First-principles data

Crystal  System  Method  Remark  298 K reaction enthalpy [eV]
reaction Ir(MeCp)(chd)(g) + 9/4 N2H4(g) → Ir(s) + C6H6(g) + 9/2 HCN(g) + 15/4 H2(g) + 3/2 CH4(g)  chd: 1,3-cyclohexadiene  ωB97M-V with measured sublimation enthalpies  this method missed its lab check  1.89
reaction Cu(acac)2(g) + chd(g) → Cu(s) + Hacac(g) + C6H6(g) + CH3C(CH2)OH(g) + CH2CO(g)  Hacac: acetylacetone (enol), acac: acetylacetonate, chd: 1,3-cyclohexadiene  ωB97M(2) with measured sublimation enthalpies  the same calculation in ωB97M-V missed its lab check  0.54
conversion of one Ni(CH2CHCH2)2(g) with 6 O2(g) to Ni(s), releasing 6 CO2(g) and 5 H2(g)  -  ωB97M-V with measured sublimation enthalpies  this method missed its lab check  -26.39
the reaction MoO2Br2(g) + 9 SiH2I2(g) → MoSi2(s) + 2 SiI3OH(g) + 4 SiHI3(g) + SiBr2(g) + 6 H2(g)  -  ωB97M-V with measured sublimation enthalpies and rev-vdW-DF2's formation energy of the solid  this method missed its lab check  -4.62
reaction Ru(EtCp)2(g) + 31/2 O2(g) → Ru(s) + 14 CO2(g) + 6 H2(g) + 3 H2O(g)  -  CCSD(T) with measured sublimation enthalpies  -  -65.18
reaction Sc(N(CH3)2)3(g) + 1/2 Si2H6(g) → ScSi(s) + 3 CH3NCH2(g) + 3 H2(g)  -  CCSD(T) with measured sublimation enthalpies and rev-vdW-DF2's formation energy of the solid  -  2.11
the reaction W((CH3)3CN)2(N(CH3)2)2(g) + 2 NH3(g) → W(s) + 3 HN(CH3)2(g) + 3 CH3NCH2(g)  -  ωB97M(2) with measured sublimation enthalpies  the same calculation in ωB97M-V missed its lab check  5.28